intermetallic W3Ni2 (space group #12) / SevenNet-l3i5 (machine-learned potential) / bulk elastic modulus 229 GPa
AsBa4Cl5 (space group #71) / PET-OMat-S (machine-learned potential) / bulk elastic modulus 23 GPa
lead magnesium selenide Pb3MgSe4 (space group #123) / DFT (PBEsol) / bulk elastic modulus 54 GPa
intermetallic Hf4RhAg (space group #123) / PET-MAD-S 1.6 (machine-learned potential) / bulk elastic modulus 120 GPa
scandium arsenide Sc3As2 (space group #166) / PET-OMAD-S (machine-learned potential) / bulk elastic modulus 66 GPa
barium antimonide Ba2Sb (space group #225) / DFT-LDA / bulk elastic modulus 29 GPa
Sc6Cr2InS3 (space group C2/m) / DFT (PBEsol) (remark: not the ground state) / bulk elastic modulus 72 GPa
KNaO5S2 (space group #11) / DFT (PBEsol) / bulk elastic modulus 14 GPa
C3Ge2Si3Sn4 (space group #1) / DFT (PBEsol) (remark: doubtful: it relaxed to a cell whose proportions differ from the given one's by over 8%) / bulk elastic modulus 84 GPa
Zn4SSe2Te (space group I-42m) / Stillinger-Weber (force field) / bulk elastic modulus 76 GPa
Y5SbP4 (space group Immm) / SevenNet-l3i5 (machine-learned potential) / bulk elastic modulus 82 GPa
NbRu3Ta2Ti3V3 (space group #35) / DFT (PBEsol) / bulk elastic modulus 208 GPa
BaHfK2SSe3 (space group #1) / DFT (PBEsol) / bulk elastic modulus 23 GPa
scandium yttrium aluminum oxide ScY2AlO6 (space group #12) / DFT (PBEsol) / bulk elastic modulus 181 GPa
intermetallic Sc3HgGa2 (space group #123) / HSE06 hybrid DFT / bulk elastic modulus 84 GPa
tantalum tungsten nitride TaW2N3 (space group #123) / HSE06 hybrid DFT / bulk elastic modulus 363 GPa
PdPtNi8 (space group P4/m) / DFT (PBEsol) / bulk elastic modulus 230 GPa
intermetallic BaCuIn5 (space group #123) / DFT (PBEsol) / bulk elastic modulus 47 GPa
titanium iridium platinum germanide Ti4Ir3PtGe4 (space group #215) / PET-OMAD-S (machine-learned potential) / bulk elastic modulus 157 GPa
intermetallic YInCu (space group #107) / PET-OMAD-S (machine-learned potential) / bulk elastic modulus 69 GPa
rubidium silver telluride RbAgTe (space group #194) / DFT (PBEsol) / bulk elastic modulus 27 GPa
indium platinum telluride InPt2Te3 (space group #164) / PET-MAD-S 1.6 (machine-learned potential) / bulk elastic modulus 34 GPa
indium arsenide (space group #136) / PET-OMAD-S (machine-learned potential) / bulk elastic modulus 49 GPa; vs measured: InAs (zincblende, F-43m): bulk modulus = 57.9 GPa
P2OS2 (space group Cmc21) / rVV10 / bulk elastic modulus 23 GPa